DFT results

* film of TiN (100) on SrHBr (001): r2SCAN+rVV10 with HSE06 band edges (remark: this method failed a lab check: a barrier's change between two metals on one substrate) n-type Schottky barrier 0.454 eV, p-type Schottky barrier 4.32 eV
* 2D heterostructure PbI₂/PbFI: r2SCAN+rVV10 with HSE06 band edges conduction band discontinuity ΔEc (positive if higher in PbI₂) -0.108 eV
* Fm-3m SrTe(100) on Fm-3m MgO(100): r2SCAN+rVV10 work of separation W_sep 0.411 J m-2, shortest interfacial contact distance 2.73 Å, interface dipole potential 0.721 eV
* MoSeS on HfNCl: HSE06 with r2SCAN's spin-orbit shift calculated Eg(HfNCl) 3.37 eV, calculated Eg(MoSeS) 1.94 eV